Computed values

Crystal & Symmetry & Case & Method & Remark & Result \\
\hline
CuPt$_4$Ta$_2$Ti$_3$ & P4mm & - & MACE-MPA-0 (machine-learned potential) & - & C$_{44}$ 100.2 GPa; Poisson's ratio (Voigt–Reuss–Hill average) 0.331; longitudinal sound velocity v$_l$ (polycrystalline) 4.540 km s⁻¹; polycrystalline transverse sound velocity 2.282 km s⁻¹; Debye characteristic temperature from elastic data 304.7 K \\
R-niobia & C2/m & ε_[010] = +1%, uniaxial & PBE & - & strain-induced change in total energy 0.914 meV per atom; uniaxial stress σ (positive in tension) 2.038 GPa \\
TaAlSn$_2$O$_6$ & P4/mmm & - & PBE0 & - & calculated direct band gap 2.905 eV \\
Mg2SSe & R3m & - & LDA & doubtful: it includes the strain energy of another functional's geometry & formation enthalpy -1.4 eV per atom \\